DFT results

* 2H-MoSe2 (P63/mmc) with S on 1% of the Se sites (3.2×10²⁰ cm⁻³), bulk layered crystal, periodic array of neutral dopants, at the undoped r2SCAN+rVV10 lattice, no spin-orbit coupling: LAK on r²SCAN+rVV10 geometries (remark: not checked against measurements) relative conduction band velocity at E$_{F}$ assuming one electron per dopant (doped over undoped, with the dopant-array band-folding correction) 0.99, spectral weight of the unfolded conduction band at the hypothetical E$_{F}$ for n = N$_{dopant}$ 100 %, S-projected weight of the conduction band at the E$_{F}$ expected for one electron per dopant 0.2 %, conduction-band character from the original atom on the dopant site before substitution, at the one-electron-per-dopant Fermi level 0.2 %
* P-4m2 phase of GaAlAs$_{2}$ with selenium substituted for 3.12% of its arsenic atoms (6.8×10²⁰ dopants per cm³), ordered alloy, periodic dopants in charge state q = 0, undoped lattice parameters from r2SCAN, w/o SOC: r2SCAN (remark: not checked against measurements) doped-to-undoped band velocity ratio at the Fermi surface, corrected for supercell band folding 1.01, spectral weight of the unfolded band at the Fermi surface 95 %, fraction of the band's weight on selenium at the Fermi surface 2.7 %, fraction of the band on the replaced host atom prior to doping, at the Fermi surface 1.1 %
* c-BN:Si (F-43m) with Si_B on 3.12% of B sites, 2.7×10²¹ cm⁻³, periodic charge-neutral doping, pristine r2SCAN lattice constants, SOC not included: r2SCAN (remark: not checked against measurements) doped-to-undoped band velocity ratio at the Fermi surface, corrected for supercell band folding 0.99, spectral weight of the unfolded band at the Fermi surface 94 %, fraction of the band's weight on silicon at the Fermi surface 10 %, fraction of the band on the replaced host atom prior to doping, at the Fermi surface 1.9 %
* Y-substituted InGaZnO$_{4}$ (R3m, 11.1% of the Ga sublattice, 1.4×10²¹ cm⁻³), Ga/Zn layer-ordered crystal, periodic neutral dopants, pristine r2SCAN cell, no SOC: LAK on r²SCAN geometries (remark: not checked against measurements) relative conduction band velocity at E$_{F}$ assuming one electron per dopant (doped over undoped, with the dopant-array band-folding correction) 1, spectral weight of the unfolded conduction band at the hypothetical E$_{F}$ for n = N$_{dopant}$ 95 %, Y-projected weight of the conduction band at the E$_{F}$ expected for one electron per dopant 1.3 %, conduction-band character from the original atom on the dopant site before substitution, at the one-electron-per-dopant Fermi level 1.9 %
* InAs (F-43m) at a substitutional P doping level of 5.6×10²⁰ cm⁻³ (As-site dopant fraction x = 3.12%), ordered neutral dopants, r2SCAN+rVV10 lattice parameters of the pristine host, spin-orbit coupling neglected: LAK on r²SCAN geometries (remark: not checked against measurements) relative conduction band velocity at E$_{F}$ assuming one electron per dopant (doped over undoped, with the dopant-array band-folding correction) 0.99, spectral weight of the unfolded conduction band at the hypothetical E$_{F}$ for n = N$_{dopant}$ 100 %, P-projected weight of the conduction band at the E$_{F}$ expected for one electron per dopant 1.3 %, conduction-band character from the original atom on the dopant site before substitution, at the one-electron-per-dopant Fermi level 1.2 %
* heavily tin-doped AlP (F-43m, 1.5×10²¹ dopant atoms/cm³ on 6.25% of the aluminum sites), periodic charge-neutral doping, pristine r2SCAN lattice constants, SOC not included: HSE06 on r²SCAN geometries (remark: not checked against measurements) doped-to-undoped band velocity ratio at the Fermi surface, corrected for supercell band folding 0.96, spectral weight of the unfolded band at the Fermi surface 94 %, fraction of the band's weight on tin at the Fermi surface 13 %, fraction of the band on the replaced host atom prior to doping, at the Fermi surface 3.6 %
* orthorhombic Pmc2₁ MgZnO$_{2}$ with H at 1.3×10²¹ cm⁻³ on 3.12% of O sites, ordered alloy, periodic array of neutral dopants, site beside 2 Mg and 2 Zn, at the undoped r2SCAN lattice, site symmetry m, no spin-orbit coupling: r2SCAN (remark: not checked against measurements; another form is close in energy, and other methods may prefer it) doped-to-undoped band velocity ratio at the Fermi surface, corrected for supercell band folding 0.79, spectral weight of the unfolded band at the Fermi surface 77 %, fraction of the band's weight on hydrogen at the Fermi surface 0.9 %, fraction of the band on the replaced host atom prior to doping, at the Fermi surface 2.1 %
* ZnTe (F-43m) at a substitutional I doping level of 5.6×10²⁰ cm⁻³ (Te-site dopant fraction x = 3.12%), ordered neutral dopants, r2SCAN+rVV10 lattice parameters of the pristine host, spin-orbit coupling neglected: HSE06 on r²SCAN geometries (remark: not checked against measurements) doped-to-undoped band velocity ratio at the Fermi surface, corrected for supercell band folding 0.97, spectral weight of the unfolded band at the Fermi surface 96 %, fraction of the band's weight on iodine at the Fermi surface 3.0 %, fraction of the band on the replaced host atom prior to doping, at the Fermi surface 1.4 %
* γ-InSe (R3m) with 2 % of the Se atoms substituted by Br, i.e. 3.4×10²⁰ Br per cm³, bulk layered crystal, neutral periodic doping, site neighboring 3 In on the upper (+z) half of its layer, lattice not relaxed after doping (undoped r2SCAN+rVV10), site symmetry 3m, without SOC: LAK on r²SCAN+rVV10 geometries (remark: not checked against measurements; another form is close in energy, and other methods may prefer it) doped-to-undoped band velocity ratio at the Fermi surface, corrected for supercell band folding 0.97, spectral weight of the unfolded band at the Fermi surface 85 %, fraction of the band's weight on bromine at the Fermi surface 3.3 %, fraction of the band on the replaced host atom prior to doping, at the Fermi surface 0.7 %
* InN (P63mc) with Ge on 2.78% of the In sites (8.9×10²⁰ cm⁻³), periodic array of neutral dopants, at the undoped r2SCAN lattice, no spin-orbit coupling: LAK on r²SCAN geometries (remark: not checked against measurements) doped-to-undoped band velocity ratio at the Fermi surface, corrected for supercell band folding 1, spectral weight of the unfolded band at the Fermi surface 97 %, fraction of the band's weight on germanium at the Fermi surface 1.1 %, fraction of the band on the replaced host atom prior to doping, at the Fermi surface 1.1 %
* ZnSe (F-43m) at a substitutional N doping level of 3.4×10²⁰ cm⁻³ (Se-site dopant fraction x = 1.56%), periodic charge-neutral doping, pristine r2SCAN lattice constants, SOC not included: LAK on r²SCAN geometries (remark: not checked against measurements) doped-to-undoped band velocity ratio at the Fermi surface, corrected for supercell band folding 0.96, spectral weight of the unfolded band at the Fermi surface 96 %, fraction of the band's weight on nitrogen at the Fermi surface 2.4 %, fraction of the band on the replaced host atom prior to doping, at the Fermi surface 1.2 %
* InSb (F-43m) at a substitutional Ge doping level of 2.3×10²⁰ cm⁻³ (In-site dopant fraction x = 1.56%), ordered neutral dopants, r2SCAN+rVV10 lattice parameters of the pristine host, spin-orbit coupling neglected: r2SCAN (remark: not checked against measurements; its carriers are neither clearly free nor bound) relative conduction band velocity at E$_{F}$ assuming one electron per dopant (doped over undoped, with the dopant-array band-folding correction) 1.01, spectral weight of the unfolded conduction band at the hypothetical E$_{F}$ for n = N$_{dopant}$ 94 %, Ge-projected weight of the conduction band at the E$_{F}$ expected for one electron per dopant 2.0 %, conduction-band character from the original atom on the dopant site before substitution, at the one-electron-per-dopant Fermi level 0.8 %
* SiGe (F-43m) at a substitutional V doping level of 3.7×10²⁰ cm⁻³ (Si-site dopant fraction x = 1.56%), ordered alloy, periodic dopants in charge state q = 0, undoped lattice parameters from r2SCAN, w/o SOC: TASK on r²SCAN geometries (remark: not checked against measurements) doped-to-undoped band velocity ratio at the Fermi surface, corrected for supercell band folding 0.78, spectral weight of the unfolded band at the Fermi surface 77 %, fraction of the band's weight on vanadium at the Fermi surface 13 %, fraction of the band on the replaced host atom prior to doping, at the Fermi surface 0.6 %
* heavily silicon-doped AlAs (F-43m, 1.4×10²¹ dopant atoms/cm³ on 6.25% of the aluminum sites), periodic charge-neutral doping, pristine r2SCAN lattice constants, SOC not included: TASK on r²SCAN geometries (remark: not checked against measurements) doped-to-undoped band velocity ratio at the Fermi surface, corrected for supercell band folding 0.87, spectral weight of the unfolded band at the Fermi surface 70 %, fraction of the band's weight on silicon at the Fermi surface 18 %, fraction of the band on the replaced host atom prior to doping, at the Fermi surface 3.8 %
* Zn$_{2}$SnO$_{4}$ (P$_{4122}$), with 25% of Sn replaced by Ta (3.1 × 10^21 cm^-3), periodic charge-neutral doping, pristine r2SCAN lattice constants, SOC not included: LAK on r²SCAN geometries (remark: not checked against measurements; the mass is rough, as the band is strongly mixed) doped-to-undoped band velocity ratio at the Fermi surface, corrected for supercell band folding 0.77
* GaN (P63mc) with Sc on 2.78% of the Ga sites (1.2×10²¹ cm⁻³), periodic array of neutral dopants, at the undoped r2SCAN lattice, no spin-orbit coupling: HSE06 on r²SCAN geometries (remark: not checked against measurements) relative conduction band velocity at E$_{F}$ assuming one electron per dopant (doped over undoped, with the dopant-array band-folding correction) 0.99, spectral weight of the unfolded conduction band at the hypothetical E$_{F}$ for n = N$_{dopant}$ 98 %, Sc-projected weight of the conduction band at the E$_{F}$ expected for one electron per dopant 0.9 %, conduction-band character from the original atom on the dopant site before substitution, at the one-electron-per-dopant Fermi level 1.0 %
* c-BN:Sn (F-43m) with Sn_B on 1.56% of B sites, 1.3×10²¹ cm⁻³, periodic charge-neutral doping, pristine r2SCAN lattice constants, SOC not included: HSE06 on r²SCAN geometries (remark: not checked against measurements) doped-to-undoped band velocity ratio at the Fermi surface, corrected for supercell band folding 0.97, spectral weight of the unfolded band at the Fermi surface 96 %, fraction of the band's weight on tin at the Fermi surface 7.7 %, fraction of the band on the replaced host atom prior to doping, at the Fermi surface 0.9 %
* GaSb (F-43m) at a substitutional Si doping level of 2.7×10²⁰ cm⁻³ (Sb-site dopant fraction x = 1.56%), ordered neutral dopants, r2SCAN+rVV10 lattice parameters of the pristine host, spin-orbit coupling neglected: TASK on r²SCAN geometries (remark: not checked against measurements) doped-to-undoped band velocity ratio at the Fermi surface, corrected for supercell band folding 0.99, spectral weight of the unfolded band at the Fermi surface 99 %, fraction of the band's weight on silicon at the Fermi surface 0.8 %, fraction of the band on the replaced host atom prior to doping, at the Fermi surface 1.2 %
* BAs (F-43m) at a substitutional Zn doping level of 5.7×10²⁰ cm⁻³ (B-site dopant fraction x = 1.56%), periodic charge-neutral doping, pristine r2SCAN lattice constants, SOC not included: LAK on r²SCAN geometries (remark: not checked against measurements; the mass is rough, as the band is strongly mixed) doped-to-undoped band velocity ratio at the Fermi surface, corrected for supercell band folding 0.88
* InP (F-43m) at a substitutional Al doping level of 6.1×10²⁰ cm⁻³ (In-site dopant fraction x = 3.12%), ordered neutral dopants, r2SCAN+rVV10 lattice parameters of the pristine host, spin-orbit coupling neglected: TASK on r²SCAN geometries (remark: not checked against measurements) relative conduction band velocity at E$_{F}$ assuming one electron per dopant (doped over undoped, with the dopant-array band-folding correction) 0.98, spectral weight of the unfolded conduction band at the hypothetical E$_{F}$ for n = N$_{dopant}$ 98 %, Al-projected weight of the conduction band at the E$_{F}$ expected for one electron per dopant 0.7 %, conduction-band character from the original atom on the dopant site before substitution, at the one-electron-per-dopant Fermi level 1.7 %
* Te-substituted InGaZnO$_{4}$ (R3m, 11.1% of the In sublattice, 1.4×10²¹ cm⁻³), host crystal with unmixed Ga and Zn layers at its undoped r2SCAN lattice constants, regularly spaced neutral dopants on sites with mirror symmetry only, without spin-orbit effects: LAK on r²SCAN geometries (remark: not checked against measurements; another form is close in energy, and other methods may prefer it) doped-to-undoped band velocity ratio at the Fermi surface, corrected for supercell band folding 0.90, spectral weight of the unfolded band at the Fermi surface 86 %, fraction of the band's weight on tellurium at the Fermi surface 4.4 %, fraction of the band on the replaced host atom prior to doping, at the Fermi surface 2.9 %
* P-4m2 phase of InAlP$_{2}$ with magnesium substituted for 6.25% of its indium atoms (6.8×10²⁰ dopants per cm³), ordered alloy, periodic dopants in charge state q = 0, undoped lattice parameters from r2SCAN, w/o SOC: r2SCAN (remark: not checked against measurements) doped-to-undoped band velocity ratio at the Fermi surface, corrected for supercell band folding 0.95, spectral weight of the unfolded band at the Fermi surface 96 %, fraction of the band's weight on magnesium at the Fermi surface 0.6 %, fraction of the band on the replaced host atom prior to doping, at the Fermi surface 1.1 %
* SiGe (F-43m) with Be on 6.25% of the Si sites (1.5×10²¹ cm⁻³), ordered alloy, periodic array of neutral dopants, at the undoped r2SCAN lattice, no spin-orbit coupling: TASK on r²SCAN geometries (remark: not checked against measurements) doped-to-undoped band velocity ratio at the Fermi surface, corrected for supercell band folding 0.99, spectral weight of the unfolded band at the Fermi surface 80 %, fraction of the band's weight on beryllium at the Fermi surface 3.1 %, fraction of the band on the replaced host atom prior to doping, at the Fermi surface 2.5 %
* ZnTe (F-43m) with Br on 3.12% of the Te sites (5.6×10²⁰ cm⁻³), periodic array of neutral dopants, at the undoped r2SCAN+rVV10 lattice, no spin-orbit coupling: TASK on r²SCAN geometries (remark: not checked against measurements) doped-to-undoped band velocity ratio at the Fermi surface, corrected for supercell band folding 0.98, spectral weight of the unfolded band at the Fermi surface 93 %, fraction of the band's weight on bromine at the Fermi surface 3.4 %, fraction of the band on the replaced host atom prior to doping, at the Fermi surface 1.4 %